When La4Co3O10 (P21/c, #14) is calculated with r2SCAN+U, the mean Bader charge (La) is 2.13 e, the mean Bader charge (Co) is 1.48 e and the mean Bader charge (O) is -1.30 e.
When LaZnInSe3 (Cmcm) is calculated with r2SCAN+rVV10, the mean electron effective mass is 0.41 m_e.
We ran r2SCAN+U on Cs2CdNiF6 (Fm-3m, #225) and found that its net magnetic moment is 0.00 μB/atom.
We ran r²SCAN on Y4AuSe3 (Cmmm, #65) and found that its interband ε2 (3 eV) is 4.9 and its interband ε2 (5 eV) is 6.7.
We ran r²SCAN on double perovskite Sr2CaTeO6 and found that its electron mass (along b) is 0.52 m_e, its electron mass (at 20° from the normal to the bc plane) is 0.56 m_e and its electron mass (at 20° from c) is 0.57 m_e.
When Y2OS (P4/nmm, #129) is calculated with r²SCAN, the wavelength (dip in reflectance) is 570 nm and the reflectance (dip in reflectance) is 33 %.
When Rb2TeSe2 (Imm2, #44) is calculated with r2SCAN+rVV10, the electron density of states mass is 0.83 m_e, the effective density of conduction states at 300 K is 1.9e+19 per cm³, the distance to the next conduction band is 1.10 eV, the hole mass is 1.4 m_e, the hole density of states mass is 2.5 m_e and the effective density of valence states at 300 K is 1e+20 per cm³.
We ran r²SCAN on LaMgAl (Imma) and found that its field gradient Vzz (La) is 9.66 ×10²¹ V/m², its field gradient's asymmetry (La) is 0.84, its quadrupole coupling size (La) is 48.1 MHz, its highest NQR line (La) is 9.52 MHz, its field gradient Vzz (Mg) is 0.39 ×10²¹ V/m² and its field gradient's asymmetry (Mg) is 0.45.
We ran r2SCAN+rVV10 on HgAl2Te3Se (P1, #1) and found that its field gradient Vzz (Se) is -14.6 ×10²¹ V/m² and its field gradient's asymmetry (Se) is 0.31.
We ran r2SCAN+SOC on C3H3O3N3 (C2/c, #15) and found that its valence spin splitting is 0.00 meV, its valence spin splitting coefficient α is 0.00 eV Å, its conduction spin splitting is 0.00 meV and its conduction spin splitting coefficient α is 0.00 eV Å.
When C13H9Cl2NO3S (P-1, #2) is calculated with r2SCAN+rVV10, the hole mass (at 4° from b) is 9.0 m_e and the hole mass (along a) is 12 m_e.
We ran r2SCAN+rVV10 on CsAg2BiS3 (P21/c, #14) and found that its bulk modulus is 33 GPa.
We ran r2SCAN+rVV10 on Ba2CeCu2Te5 (C2/m) and found that its field gradient Vzz (Ba) is 2.92 ×10²¹ V/m², its field gradient's asymmetry (Ba) is 0.09, its quadrupole coupling size (Ba) is 16.7 MHz, its highest NQR line (Ba) is 8.35 MHz, its field gradient Vzz (Cu) is 2.30 ×10²¹ V/m² and its field gradient's asymmetry (Cu) is 0.32.
We ran r2SCAN+SOC on CsKNbSeS2 (P-1, #2) and found that its valence spin splitting is 0.00 meV, its valence spin splitting coefficient α is 0.00 eV Å, its conduction spin splitting is 0.00 meV and its conduction spin splitting coefficient α is 0.00 eV Å.
We ran r²SCAN on La2Ag4Ga3Al (P-4m2) and found that its bulk modulus is 83 GPa.
When BeO (F-43m) is calculated with r²SCAN, the electron density of states mass is 1.0 m_e, the effective density of conduction states at 300 K is 2.6e+19 per cm³, the hole mass is 1.5 m_e, the hole density of states mass is 5.1 m_e, the effective density of valence states at 300 K is 2.9e+20 per cm³ and the distance to the next valence band is 0.00 eV.
When RbKTl2Pb2 (P4mm) is calculated with r²SCAN, the states at Fermi level with spin-orbit coupling is 0.31 per eV per atom.
We ran r2SCAN+rVV10 on Y8As3PSe3 (R-3m, #166) and found that its absorption of a small sphere in water (400 to 700 nm) is 15 μm²/μm³ and its absorption of a small sphere in water (700 to 1350 nm) is 17 μm²/μm³.
We ran r²SCAN on Ni8RhS8 (Fm-3m, #225) and found that its mean Bader basin volume (Ni) is 11.0 Å³, its mean Bader basin volume (Rh) is 15.1 Å³ and its mean Bader basin volume (S) is 18.3 Å³.
When CaRhIrSn2 (P4/nmm) is calculated with HSE, the computed band gap is 0.00 eV.
When NaLiNpO4 (Imma, #74) is calculated with r2SCAN shifted to the HSE06 gap, the refractive index at 589 nm (along a) is 1.75, the refractive index at 589 nm (along b) is 2.07 and the refractive index at 589 nm (along c) is 1.99.
We ran r²SCAN on Ca2CoRh2 (Immm, #71) and found that its mean Bader basin volume (Ca) is 13.9 Å³, its mean Bader basin volume (Co) is 18.6 Å³ and its mean Bader basin volume (Rh) is 26.1 Å³.
We ran r²SCAN on SrIrIn6 (P4/mmm, #123) and found that its unscreened plasma energy of free electrons is 4.92 eV, its least unscreened plasma energy over polarisations is 4.40 eV, its lowest plasmon is 11.92 eV, its sunlight absorbed by an opaque piece is 38 %, its daylight through a 10 nm film is 21 % and its width of hyperbolic range is 0.00 eV.
When ordered Hf0.5Ti0.5Sb0.5As0.5 (P-3m1, #164) is calculated with r²SCAN, the formation energy is -0.88 eV/atom.